Calculated properties

With rev-vdW-DF2, we obtain for the band of the wag of NH2 bonded to two Si (one mode per cell) at the reacting site before the step N-MoF5* + NH3 → N-MoF4(NH2)* + HF (earlier: MoF6 binds at N-H and loses F as HF; one surface proton had also moved) on β-Si3N4(0001) with 6.0 NH2 and 6.0 NH per nm² (1.5 nm² cell) (remark: not checked against measurements) an IIR per cell (E ⊥ surface) of 14 km/mol.
Calculations on In on Si's site with added H near the interface of pseudomorphic Si0.75Ge0.25 on Si(001) (3.4 Å into the Si0.75Ge0.25 from interface 1) with DFT (r2SCAN) (remark: one site in one model; not checked against measurements) yield a H binding energy (positive if bound) relative to interstitial H 8.3 Å into Si0.75Ge0.25, Fermi level at the Si0.75Ge0.25 VBM of 0.98 eV, a dissociation energy to interstitial H 8.3 Å inside the Si0.75Ge0.25, Fermi level at the middle of the Si0.75Ge0.25 band gap of 0.91 eV and a H binding energy, interstitial reference 8.3 Å into the Si0.75Ge0.25 (positive = bound), n-type limit with EF at the Si0.75Ge0.25 CBM of 0.34 eV.
Calculations on the band of the scissor of NH2 bonded to Ga (2 modes per cell) at the reacting site before the step N-H* + SiMe3(NMe2) → N-SiMe3* + HNMe2 on (10-10) face of GaN whose topmost Ga atoms each carry one NH2 and whose topmost N atoms each carry one H (supercell cross-section 1.0 nm²) with r2SCAN+rVV10 yield an ω_harm (lowest mode of the band) of 1564 cm⁻¹ and a position of the band's highest-lying mode in the harmonic approximation of 1587 cm⁻¹.
With r2SCAN with semicore states, we obtain for an O atom (bonded to 1 Ga and 3 Zn at 1.89 to 2.46 Å) in amorphous Ga-Zn oxide (Ga:Zn = 1:5) (defect-free, quenched sample 4) (remark: such values missed their lab check; a learned potential made the glass) a ¹⁷O quadrupole coupling C_Q (eQV_zz/h) of 4.00 MHz.
Calculations on Os on In's site in bixbyite In2O3 (space group Ia-3) (charge +2, spin 3/2, on the In site with 6 O at a mean 2.18 Å, about S6 symmetry, nucleus: Os with 6 O at 1.97 to 1.98 Å, part of the defect and with the most spin) with PBEsol on HSE06 geometries yield a spin density integrated over the atom's Voronoi cell of 1.853 electrons.
With r2SCAN+rVV10 with HSE06 band edges, we obtain for Sr on Al's site in Al4Sb3As (space group P-43m) (an ordered alloy, with the pure elements as reservoirs) (remark: not converged with the cell's size; not checked against measurements) a defect formation enthalpy with the Fermi energy at midgap of 0.52 eV and a most stable charge state with the Fermi level at midgap of -1 e.
Calculations on the silyl-transfer reaction Ti(CH3)Cl3 + SiH2Cl2 → Ti(SiHCl2)Cl3 + CH4 in the gas phase with transition-state theory with Eckart tunneling on r2SCAN-D4//ωB97X-D3(BJ) (remark: not checked against measurements) yield a log10 of the bimolecular rate constant in cm³/(molecule·s) at 100 °C (high-pressure limit) of -28.9, a log10 of the bimolecular rate constant in cm³/(molecule·s) at 200 °C (high-pressure limit) of -26.1, a log10 of the bimolecular rate constant in cm³/(molecule·s) at 300 °C (high-pressure limit) of -24.2 and a log10 of the bimolecular rate constant in cm³/(molecule·s) at 400 °C (high-pressure limit) of -22.9.
With DFT (r2SCAN), we obtain for TiO2 (space group P42/mnm) (rutile-type structure, in shear on (110) along [001], other stresses relaxed) (remark: not checked against measurements; approximate; only a few wavevectors were tested) a σ_true at first loss of stability (by phonon softening) of 3.10 GPa and an engineering shear strain at the onset of instability of 2.4 %.
Calculations on B on Si's site at the threading edge (a-type) dislocation in hexagonal CSi (space group No. 186) (4H, Burgers vector b = 1/3⟨11-20⟩, dislocation line ∥ [0001], (1-100) glide plane, most stable core found, one defect every 10.1 Å along the dislocation) with DFT (r2SCAN) (remark: this method missed its lab check in Si; the core shifts or is rebuilt, so it depends on the defects' spacing; may not be converged with the cell's size; a better reconstructed core would probably bind less) yield a binding energy to the dislocation (positive = attractive) at a Fermi level 0.69 eV above the VBM of 2.74 eV and a binding energy to the dislocation (positive = attractive) at a Fermi level 1.38 eV above the VBM of 2.35 eV.
Calculations on the second intermediate in the aqueous cleavage of the Si-O bond of Si(NH2)3-OSiH3 (a cluster model of silicon oxynitride) by water (helped by NH3) (3 further explicit waters, etchant at 1 mol/L, associative path; at this point: adduct) with ωB97M-V/SMD//B3LYP-D4 yield a Wiberg bond index (WBI) for the Si-O bond to the departing group of 0.58, an IAO atomic charge at the Si centre of 1.76 e and a net atomic charge of the leaving O from IAO population analysis of -1.03 e.
With binary-encounter-Bethe (BEB) theory on G0W0 levels//ωB97X-D3(BJ), we obtain for gaseous AlH2(NMe3) (name: dihydrido(trimethylamine)aluminium) (remark: not checked against measurements) an electron-impact ionization rate constant (Maxwellian EEDF, Te = 2 eV) of 1.6e-15 m³/s, an electron-impact ionization rate constant (Maxwellian EEDF, Te = 3 eV) of 7.2e-15 m³/s, an electron-impact ionization rate constant (Maxwellian EEDF, Te = 5 eV) of 3.2e-14 m³/s and an electron-impact ionization rate constant (Maxwellian EEDF, Te = 10 eV) of 1.3e-13 m³/s.
Calculations on the reaction Ni(CH2CHCH2)(Cp)* → Ni(CH2CHCH)(Cp)* + H* on Si-terminated NiSi2(111) precovered with 5.2 I per nm² (cell cross-section 1.15 nm^2) with harmonic transition-state theory on RPBE//rev-vdW-DF2 (remark: the barrier may be too high, as the path starts above the reactants' lowest state; the barrier may be too low, as DFT didn't follow the whole path; any barrier to entering the layer is left out; may be too fast, as any rise to the separated fragments isn't counted) yield a log10 of the probability of reaction per impinging gas molecule at 300 °C, provided the layer does not block it of -21.9.